{"compound": "silver-containing Σ = 3 (112)[1-10] symmetrical tilt boundary in face-centred cubic Rh", "system": "solute coverage of 1.41 nm⁻²", "method": "GGA-PBEsol", "remark": "the same calculation in r2SCAN missed its lab check", "segregation energy from its most stable site in bulk Rh (negative if bound) (most stable site) [eV]": -0.37}